Simulation summary

According to RS-DDH, C₂₂H₁₂S₄ (P1̄) (pressure: 4 GPa) has a theoretical band gap E_g of 2.39 eV.

At the DD-r2SCANH level, C₄H₉NO₂Se (P1̄) (+1% [010] uniaxial strain, lateral dimensions fixed) shows a theoretical band gap E_g of 6.80 eV.

At the optB88-vdW level, HfZr3O8 (I-42m) (+1.5% biaxial strain in the (100) plane) shows a theoretical band gap E_g of 4.17 eV.

At the vdW-DF2 level, NaCdI₃ (sodium cadmium iodide) (R3̄) shows a theoretical band gap E_g of 1.71 eV.